formula & space group & method & V/N [Å3/atom] \\
\hline
Ba6RhAu & P-31c & r2SCAN meta-GGA & 50.6 \\
trigonal AgCoCrF6 & P-31c & r2SCAN+U & 13.8 \\